First-principles data

PBEsol gives LaYTaNbO8 (space group No. 3) (biaxial ε_∥ = +0.75%, (001) plane) a maximum first-shell La–neighbour separation r_max of 2.597 Å and an out-of-plane strain normal to (001) of -0.568 %.
PBE predicts that LiLaPbP2 (space group No. 47) has a maximum first-shell La–neighbour separation r_max of 3.133 Å.
PBEsol gives CeLaZn4 (space group No. 44) (biaxial ε_∥ = +1.5%, (001) plane) a maximum first-shell La–neighbour separation r_max of 3.782 Å and an out-of-plane strain normal to (001) of -2.262 %.
PBEsol predicts that SrLa2SnO6 (space group No. 14) (3 GPa) has a maximum first-shell La–neighbour separation r_max of 2.575 Å and a relative change in volume ΔV/V_0 of -3.038 %.
PBE predicts that KLaSi4 (space group No. 47) (biaxial ε_∥ = +3%, (100) plane) has a maximum first-shell La–neighbour separation r_max of 3.445 Å and an out-of-plane strain normal to (100) of -1.257 %.
PBEsol gives La4Y2O9 (space group No. 12) (15 GPa) a maximum first-shell La–neighbour separation r_max of 2.685 Å and a relative change in volume ΔV/V_0 of -9.495 %.
PBEsol gives ordered LaNiGa1.5Al0.5 (space group No. 38) (biaxial ε_∥ = -1.5%, (010) plane) a maximum first-shell La–neighbour separation r_max of 3.333 Å and an out-of-plane strain normal to (010) of 0.884 %.
PBE gives KLaTi2O6 (space group No. 38) a maximum first-shell La–neighbour separation r_max of 3.005 Å.
PBE gives orthorhombic perovskite LaScO3 (biaxial ε_∥ = +1.2%, (001) plane) a maximum first-shell La–neighbour separation r_max of 2.936 Å and an out-of-plane strain normal to (001) of -0.960 %.
PBEsol gives La3Al3N2O6 (space group No. 8) (uniaxial [010] strain of +1.5%) a maximum first-shell La–neighbour separation r_max of 2.661 Å and a mean transverse strain ε_trans of -0.430 %.
PBEsol predicts that La2YScO6 (space group No. 38) (5 GPa) has a maximum first-shell La–neighbour separation r_max of 2.579 Å and a relative change in volume ΔV/V_0 of -3.333 %.
PBEsol predicts that LaBi2 (space group No. 64) (biaxial ε_∥ = +1%, (010) plane) has a maximum first-shell La–neighbour separation r_max of 3.538 Å and an out-of-plane strain normal to (010) of -0.457 %.